K₃BrF₂ (space group #71) was studied in r2SCAN+rVV10, where its electron density-of-states effective mass equals 0.48 m₀, its effective density of states at the conduction band edge at 300 K equals 8.4e+18 per cm³, its ΔE to next CB equals 1.76 eV, its effective mass (holes) equals 1.9 m₀, its DOS effective mass m*_DOS (holes) equals 4.3 m₀ and its VB effective density of states at 300 K equals 2.3e+20 per cm³.
intermetallic Ca₂ZrRh₃ (space group #65) was studied in r²SCAN, where its electron occupation of the 4d subshell per zirconium atom equals 2.9, its EF-referenced center of mass of the occupied Zr 4d partial DOS equals -2.75 eV, its electron occupation of the 4d subshell per rhodium atom equals 8.7 and its EF-referenced center of mass of the occupied Rh 4d partial DOS equals -2.20 eV.
Within r²SCAN, TiNbSnC (space group P-3m1) is found to have an average interband ε₂ between 800 and 2500 nm of 36.
Within r²SCAN, intermetallic TaV₅W₄ (space group #123) is found to have a ratio of absorption cross-section to particle volume for a small sphere suspended in water at wavelengths of 400 to 700 nm of 11 μm²/μm³ and a ratio of absorption cross-section to particle volume for a small sphere suspended in water at wavelengths of 700 to 1350 nm of 5.1 μm²/μm³.
Within r²SCAN, RuZnSbO₆ (space group #102) is found to have an electron occupation of the 5p subshell per antimony atom of 1.0, a centroid of the occupied Sb 5p PDOS (E_VBM = 0) of -5.38 eV, an electron occupation of the 2p subshell per oxygen atom of 5.0 and a centroid of the occupied O 2p PDOS (E_VBM = 0) of -3.24 eV.
ordered Hf₀.₈₇₅Ti₀.₁₂₅O₂ (space group #2) was studied in r²SCAN, where its average QTAIM charge of Hf equals 2.73 e, its average QTAIM charge of Ti equals 2.36 e and its average QTAIM charge of O equals -1.34 e.
Within r²SCAN, the 99Ru Mössbauer spectrum of Zr5RuSb2 (space group I4/mcm) is found to have a Ru IS vs. Ru metal of 0.22 mm/s, an eQV_zz(Ru) of -0.49 mm/s, a ruthenium electric field gradient (Vzz) of -6.28 ×10²¹ V/m² and a ηQ(Ru) of 0.00.
Within r²SCAN, VNiB2 (space group Pnma) is found to have an unscreened Drude plasma energy of 2.79 eV, a minimum unscreened plasma energy over polarizations of 1.81 eV, a lowest-energy plasmon of 23.16 eV, a solar-weighted absorptance of an optically thick sample of 42 %, a luminous transmittance T_lum for a 10 nm thin film of 25 % and an energy width ΔE of the hyperbolic window of 0.00 eV.
Sr2MnSi2O7 (space group P-421m) was studied in r2SCAN+U, where its electron density-of-states effective mass equals 0.47 m₀, its effective density of states at the conduction band edge at 300 K equals 8e+18 per cm³, its energy difference from the first conduction band to the next with the same spin equals 1.73 eV, its DOS effective mass m*_DOS (holes) equals 19 m₀, its VB effective density of states at 300 K equals 2.1e+21 per cm³ and its energy separation to the next valence band of the same spin equals 0.36 eV.
the zinc antimonide Zn₂Sb (space group #12) was studied in r²SCAN, where its electron occupation of the 3d subshell per zinc atom equals 10, its EF-referenced center of mass of the occupied Zn 3d partial DOS equals -7.65 eV, its electron occupation of the 5s subshell per antimony atom equals 1.9, its EF-referenced center of mass of the occupied Sb 5s partial DOS equals -9.27 eV, its electron occupation of the 5p subshell per antimony atom equals 4.0 and its EF-referenced center of mass of the occupied Sb 5p partial DOS equals -3.08 eV.
Within r2SCAN+U+rVV10, the cesium sodium chromium bromide Cs₄NaCr₃Br₁₂ (space group #229) is found to have an average QTAIM charge of Cs of 0.85 e, an average QTAIM charge of Na of 0.87 e, an average QTAIM charge of Cr of 1.37 e and an average QTAIM charge of Br of -0.70 e.
In the lab, SrBi2Ta2O9 (Cmc21) shows a density of 8.801 g/cm³ (from XRD lattice parameters). SrBi2Ta2O9 (space group Aea2) was studied in r²SCAN, where its crystal density equals 8.61 g/cc.